DFT results

crystal & system & theory & remark & work function shift relative to the uncoated surface [eV] \\
\hline
bare (111)-oriented copper surface & ordered monolayer of the carboxylic acid C12H25NO2 (R-COOH → RCOO* + ½ H2, R = 11-aminoundecyl), Γ = 4.55 molecules nm⁻², 1/cell & r2SCAN+rVV10 on rev-vdW-DF2 geometries & this kind of calculation missed its lab check; such changes were mostly too negative & -2.03 \\